cubic Be4S3O (space group P-43m) | r²SCAN (remark: without LO-TO splitting) | top zone-centre optical mode 713 cm^-1
trigonal ZnS (space group P3m1), +2% biaxial strain in the (10-10) plane, other dimensions held | Stillinger-Weber (force field) | strain-induced change in total energy 7.569 meV per atom | mean in-plane normal stress in the tension-positive convention 2.947 GPa